First-principles data

According to TASK, substitutional gallium (Ga_Hf) near the interface in an amorphous HfO₂-on-InGaZnO₄ stack, both layers amorphous (5.9 Å into the amorphous HfO2 from interface 2, at a site bonded to 7 O) (remark: one site in one model; the glass itself may hold the carrier; involves a charge at which the stack's own anions bond to each other; the same calculation in HSE06 missed its lab check) has a (+1/-1) charge transition level above the a-InGaZnO₄ VBM of 0.52 eV. At the ωB97X-D3(BJ) level, the reactant complex (RC) of the oxidative addition Ru(CH₂CHCH₂)₂(g) + CH₃OH(g) → RuH(CH₂CHCH₂)₂(CH₃O)(g) (singlet) shows an entropy with respect to the infinitely separated reactants (298 K, 1 bar) of -163.5 J/(mol K) and a Hirshfeld fragment charge (first reactant) of -0.17 e. At the r2SCAN on r2SCAN+rVV10 geometries level, an N atom (bonded to 2 C and Sn, and to Si of the surface) of intact adsorbed Sn(NMe2)4 on Si(100)-(2×1) with the dangling bond of every dimer atom saturated by one F (coverage 0.85 per nm²) (remark: at best metastable, as a reacted form is lower) shows a ground-state Bader charge of N of -1.40 e, a Bader charge on core-ionised N, counting the hole's positive charge of -1.27 e and an adsorbate's uptake of Bader electrons in response to core ionisation (overstates the charge transfer) of 0.20. At the r²SCAN level, an O atom (bonded to 3 Zn; to 4 Zn without the defect; 2.31 Å from the defect) at an O vacancy holding one H (charge +1; as H on metal; the missing O was bonded to 4 Zn; nearest metals Zn at 1.9 Å, Zn at 2.0 Å, Zn at 2.2 Å, Zn at 2.3 Å and Zn at 2.7 Å) in amorphous In-Zn oxide (In:Zn = 1:5) (remark: such values missed their lab check; a learned potential made the glass) shows a C_Q(¹⁷O) of 3.64 MHz and a η_Q of 0.79. At the r2SCAN+rVV10 level, the reaction C2H5* + H* → C2H6(g) (recombinative desorption) at two neighbouring top atoms (Al-C2H5 and Al-H) on otherwise H-covered AlN(0001) (H on three top atoms in four, 1.00 nm² cell) (remark: the saddle covers only part of the step) shows a ZPE correction to E_a of -0.08 eV. At the r²SCAN level, an O atom (bonded to 1 In, 1 Ga and 1 Zn; to 1 In, 1 Ga and 2 Zn without the defect; 1.75 Å from the defect) at interstitial H (charge -1; as a hydroxyl; nearest metals Zn at 2.6 Å, Zn at 2.6 Å, Zn at 2.6 Å, Ga at 2.6 Å and Zn at 2.8 Å) in amorphous InGaZnO_x (In/Ga/Zn molar ratio 1/3/6) (remark: not checked against measurements; a learned potential made the glass; it may ionize in a larger cell; metals trap two of the electrons, and in HSE06 such forms are almost never as stable as charge +1; includes a lasting rearrangement of the glass; without the cell's charged background, about 0.2 eV higher per unit of positive charge; with the core hole its sign may differ) shows an initial-state O 1s binding energy relative to the average for oxygen in the defect-free film of -0.03 eV and an initial-state ΔBE(O 1s) vs. the same atom without the defect of -0.18 eV. At the r²SCAN level, W on Zn's site in MgZnO2 in Pmc21 (an ordered alloy) shows a Q_Bader(W), q = +4 of 3.08 e, a Q_Bader(W), q = +3 of 2.71 e, a Q_Bader(W), q = +2 of 2.28 e, a Q_Bader(W), q = +1 of 1.81 e and a Q_Bader(W), q = 0 of 1.69 e. According to RPBE ΔSCF on r2SCAN+rVV10 geometries, a Zr atom (bonded to 4 Cl, and to N and 2 Ta of the surface) of intact adsorbed ZrCl4 on bare cubic TaN(100), distorted (coverage 0.65 per nm²) (remark: its lab check passed, but had no case like this; the thin slab distorts; the surface is metastable, as it has a lower form; the slab is probably too thin, so it may be 0.4 eV off; its calibration, in a metal, may not carry over; less sure for a transition metal in a compound) has a BE(Zr 3d5/2) relative to the Fermi edge with single-line experimental calibration of 179.88 eV. At the r2SCAN+rVV10 level, a shorted capacitor of polar (Pca21) Hf0.5Zr0.5O2 (001) between RuAl(110) electrodes (8 cation planes thick, ordered alloy, CsCl-type RuAl strained to fit the film, abrupt single-domain model, polarization counted from cubic fluorite, with 1/2 O added for each outermost cation at its top interface, polarized away from the top interface, at the interface that the polarization points away from) (remark: not checked against measurements) shows a 2D density of O(film)···Al(electrode) close contacts of 15.1 per nm², a minimum distance between O in the film and Al in the electrode of 1.81 angstrom, a mean interfacial bond length between film O and electrode Al of 1.91 angstrom, a 2D density of O(film)···Ru(electrode) close contacts of 16.4 per nm², a minimum distance between O in the film and Ru in the electrode of 2.05 angstrom and a mean interfacial bond length between film O and electrode Ru of 2.23 angstrom. According to PBEsol, SrZrO₃ perovskite with 2 Sc on Zr sites and 1 oxygen vacancy per 8 f.u. (lowest arrangement found, stress-free, space group Pm, pseudocubic axes a ≤ b ≤ c) (remark: not checked against measurements; includes local shifts around the defects) has an average polar displacement of Zr along a of 0.000 angstrom, a mean polar displacement Δ_Zr along b of 0.022 angstrom and a polar displacement parallel to c averaged over zirconium sites of 0.017 angstrom. According to r²SCAN, Ti substituting for Si at the coincidence interface of tetragonal MoSi2(110) with Ta-terminated WC-type TaN(0001) (one solute atom per 0.71 nm², matched at 4:9 surface cells, rotated by 0.1°, TaN strained by 2.8% and 2.5%) (remark: this method missed its lab check; an idealized interface, with no sites tried inside the TaN; the host has moments that may be an artifact; the conductor would break within itself first) has a change in ideal work of separation per segregant atom, Rice-Wang thermodynamic model, segregant on the MoSi₂ fracture surface (negative if embrittling) of -0.41 eV and a change in interfacial work of separation ΔW_sep per area, solute on the MoSi₂ side after fracture of -0.09 J/m2. According to rev-vdW-DF2, the surface reaction MoOCl₄_ad → MoOCl₃_ad + Cl_ad on Si-terminated Mo₃Si(110) in the presence of 14.8 coadsorbed O per nm² (1.35 nm² cell) (remark: this method missed its lab check on clean surfaces' barriers; the layer has a lower arrangement that the search missed; the surface itself rearranges; the layer rearranges into a higher form than its reference, and a lower one may exist; it binds differently on the clean surface) has a ΔE_a,app (covered − clean), with gas-phase reference states of 3.58 eV. According to LAK on r2SCAN geometries, an O atom (bonded to 2 Ga and 1 Zn; 3.13 Å from the defect) at interstitial H (charge -1; as H on metal; nearest metals Zn at 1.6 Å, Zn at 1.7 Å, Ga at 2.8 Å, Ga at 3.3 Å and Zn at 3.4 Å) in amorphous ternary oxide containing gallium and zinc in a mole ratio of 1 to 1 (remark: such values missed their lab check; a learned potential made the glass; usually not the lowest form at this charge; includes a lasting rearrangement of the glass) has a C_Q(¹⁷O) of 4.69 MHz. At the r²SCAN level, a Zn atom (bonded to 4 O at 1.95 to 2.09 Å) in amorphous ternary oxide containing indium and zinc in a mole ratio of 1 to 2 (defect-free, quenched sample 3) (remark: such values missed their lab check; a learned potential made the glass) shows a C_Q (e²qQ/h) of ⁶⁷Zn of 22.1 MHz and a η_Q of 0.78. At the RPBE ΔSCF on r2SCAN+rVV10 geometries level, a surface Co atom (bonded to 9 Co, and to Si of the adsorbate; level with the adsorbate-free surface's top heavy atom) beside reacted SiI4 (split into Si (on Co) and 4 × I (on Co)) on clean Co(0001) (coverage 1.19 per nm²) (remark: its lab check passed, but had no case like this; its calibration, in a metal, may not carry over; other products may be lower; about the mean of a spin-split line) shows a BE(Co 2p3/2) relative to the Fermi edge with single-line experimental calibration of 778.19 eV. According to r²SCAN, an O atom (bonded to 2 Ga and 1 Zn; 3.70 Å from the defect) at interstitial H (charge -1; as a hydroxyl; nearest metals Ga at 2.3 Å, Zn at 2.5 Å, Ga at 2.5 Å, Ga at 2.8 Å and Zn at 3.0 Å) in amorphous InGaZnO_x (In/Ga/Zn molar ratio 1/1/2) (remark: not checked against measurements; a learned potential made the glass; metals trap two of the electrons, and in HSE06 such forms are almost never as stable as charge +1; includes a lasting rearrangement of the glass; without the cell's charged background, about 0.2 eV higher per unit of positive charge; with the core hole its sign may differ) has an initial-state O 1s binding energy relative to the average for oxygen in the defect-free film of -0.40 eV and an initial-state ΔBE(O 1s) vs. the same atom without the defect of -0.48 eV. At the PBEsol ΔSCF on r2SCAN+rVV10 geometries level, a C atom (bonded to 3 H and C; C-C 1.52 Å) of intact adsorbed iPrOH on pristine bixbyite-type In₂O₃(111) (coverage 0.56 per nm²) shows an E_B(C 1s) (adsorbate-free surface E_vac = 0, calibrated to one experimental line) of 290.14 eV. According to r2SCAN+rVV10, the etch step (*O)SiF3 + HF(g) + NH3(g) → *OH + NH3(g) + SiF4(g) (HF breaking the last Si-O back bond, with NH3 as the proton's relay; once the site has reacted with 1 HF) on α-quartz SiO₂(0001) surface with 9.7 F atoms/nm² (1.44 nm² cell) has a zero-point correction to the activation barrier (from an intermediate) of -0.12 eV, a transition-state ZPVE relative to that of the separated reactants of 0.14 eV, a change in zero-point energy on co-adsorption of the two molecules before they react of 0.15 eV and a ZPE correction to the reaction energy (separated reactants → separated products) of 0.07 eV. According to HSE06, a magnesium-on-silicon substitution next to a fluorine interstitial defect in 4H-carborundum in No. 186 (4H polytype, charge +1, spin 1, on the quasi-cubic site of Si, about Cs symmetry, nucleus: Mg with 1 F at 1.78 Å, 4 C at 2.03 to 2.23 Å and 3 Si at 2.55 to 2.58 Å, part of the defect, 2.12 Å from the atom with the most spin) has a ²⁵Mg nuclear quadrupole coupling constant of 5.94 MHz, a quadrupolar asymmetry parameter η_Q of 0.43, a net spin within the atom's Voronoi cell of 0.090 electrons, a net s-electron spin within the atom's projector augmented-wave sphere of -0.003 electrons, a spin-up minus spin-down p occupation in the atom's PAW sphere of 0.035 electrons and a d-projected spin magnetization within the atom's PAW sphere of 0.012 electrons. According to transition-state theory on r2SCAN+rVV10 with PBEsol's prefactor, Mg adatom at a close-packed Ta(110) step (remark: this method missed its lab check on barriers; the slab's magnetism may be an artefact) has a per-path rate constant for hopping along the foot of the step at 25 °C of 7.1e+09 s⁻¹, a per-path rate constant for hopping along the foot of the step at 100 °C of 2.3e+10 s⁻¹ and a per-path rate constant for hopping along the foot of the step at 250 °C of 8.7e+10 s⁻¹. At the DD-RSH-CAM level, a bismuth-on-aluminum substitution in ordered In₀.₅Al₀.₅P in No. 115 shows a highest thermodynamically stable charge state of 2 e. According to rev-vdW-DF2, the sublimation Yb2(C5H5)4(NH2)2(s) → Yb2(C5H5)4(NH2)2(g) (molecular crystal, space group I222) (remark: this method missed its lab check on differences between like compounds) has a ZPE correction to the sublimation energy of -4.7 kJ/mol. According to r2SCAN-D4/SMD//B3LYP-D4 with no outer waters, the reaction of [Fe(C₂H₇NO)(H₂O)₄]²⁺ with C₂H₇NO in water to give [Fe(C₂H₇NO)₂(H₂O)₂]²⁺ and 2 H₂O (ligand, in any protonation state: ethanolamine) (remark: the same calculation in ωB97M-V/SMD missed its lab check; the method's mean absolute error on like measurements is 10.1 log units) has a binding constant expressed as log10 K at 25 °C of 4.6. At the optB88-vdW//rev-vdW-DF2 level, the decomposition of adsorbed CO₂ to adsorbed CO and adsorbed O on silicon-terminated tetragonal MoSi₂(112) with 12.1 preadsorbed oxygen atoms per square nanometer (1.24 nm² cell) (remark: not checked against measurements; the surface itself rearranges; the layer rearranges into a higher form than its reference, and a lower one may exist; the layer has a lower arrangement that the search missed; may include a further rebuilding of the surface) shows a reaction energy for separately adsorbed reactants and products of -0.46 eV. According to r²SCAN, an O atom (bonded to 3 In at 2.08 to 2.22 Å) in amorphous InGaZnO_x (In/Ga/Zn molar ratio 10/1/1) (defect-free, quenched sample 6) (remark: such values missed their lab check; a learned potential made the glass) has a C_Q(¹⁷O) of 4.21 MHz and a η_Q of 0.14. At the HSE06 level, an O vacancy with added H and Cl near the interface of Si4O5N2 on Si(001) (0.3 Å into the amorphous Si4O5N2 from interface 1) (remark: one site in one model; its depth differs with its charge; not checked against measurements) shows an E_b (>0 bound, free-atom H and Cl reference), q = 0 conserved of 5.13 eV, a binding energy (positive if bound) relative to a free H atom and a free Cl atom (Fermi level at the VBM of Si) of 5.13 eV, a binding energy (positive if bound) relative to a free H atom and a free Cl atom (Fermi level at mid-gap of Si) of 5.13 eV and a binding energy (positive if bound) relative to a free H atom and a free Cl atom (Fermi level at the CBM of Si) of 5.13 eV. According to HSE06, antisite boron on the nitrogen sublattice next to a silicon-on-boron substitution in h-boron nitride in No. 194 (at the measured lattice, charge 0, spin 1/2, about Cs symmetry, nucleus: B with 2 N at 1.45 to 1.46 Å and 1 B at 1.61 Å, 1.61 Å from the atom with the most spin, mean of 2 alike) has a ¹¹B quadrupolar coupling constant C_Q of 4.27 MHz, a quadrupolar asymmetry parameter η_Q of 0.33, a net spin within the atom's Voronoi cell of 0.058 electrons, a net s-electron spin within the atom's projector augmented-wave sphere of -0.003 electrons and a spin-up minus spin-down p occupation in the atom's PAW sphere of 0.013 electrons. According to G0W0@ωB97X-D3(BJ)//ωB97X-D3(BJ), gaseous TeCl(OiPr) (name: chloro(isopropoxo)tellurium) (remark: not checked against measurements) has an ionisation energy of occupied level 2, counted from the highest, degenerate levels grouped of 10.7 eV, an ionisation energy of occupied level 3, counted from the highest, degenerate levels grouped of 11.3 eV, an ionisation energy of occupied level 4, counted from the highest, degenerate levels grouped of 12.0 eV, an ionisation energy of occupied level 5, counted from the highest, degenerate levels grouped of 12.1 eV, an ionisation energy of occupied level 6, counted from the highest, degenerate levels grouped of 12.8 eV and an ionisation energy of occupied level 7, counted from the highest, degenerate levels grouped of 13.2 eV. At the r2SCAN with half a core hole level, an O atom (neighbours Ga at 1.85 Å (which has 4 O), Ga at 1.89 Å (4 O), Ga at 1.98 Å (5 O), In at 2.49 Å (6 O); 2.43 Å from the defect) at an O vacancy (charge +2; the missing O was bonded to 1 In, 2 Ga and 1 Zn; nearest metals In at 2.0 Å, Ga at 2.3 Å, Zn at 2.4 Å, Ga at 2.4 Å and In at 2.7 Å) in amorphous InGaZnO_x (In/Ga/Zn molar ratio 1/3/2) (remark: such values missed their lab check; a learned potential made the glass; includes a lasting rearrangement of the glass) shows a shift in the O K-edge absorption threshold with respect to the same atom without the defect of 0.41 eV and an E_centroid(with defect) − E_centroid(without defect) for the same atom's O K-edge absorption of -0.39 eV. According to PBEsol, a single Nb atom adsorbed on Al(111) (remark: the same calculation in r2SCAN+rVV10 missed its lab check on metal adatoms; functionals disagree on its spin) has an atomic adsorption energy with respect to the isolated atom (negative means binding) of -4.518 eV. According to HSE06, a boron-on-aluminum substitution in luzonite Ga₀.₇₅Al₀.₂₅As in No. 215 (an ordered alloy, with the pure elements as reservoirs) (remark: not checked against measurements) has a formation energy (E_F = E_g/2) of 1.98 eV, an energetically most favorable charge state, Fermi level halfway between VBM and CBM of 0.00 e and an E_form at the VBM (q = 0) of 1.98 eV. At the optB88-vdW//rev-vdW-DF2 level, adsorbed CH₃CC on Al-terminated Ni₂Al₃(101̄1) (remark: the same calculation in rev-vdW-DF2 missed its lab check) shows an E_form using CH₄ gas and H₂ gas as references of 2.98 eV.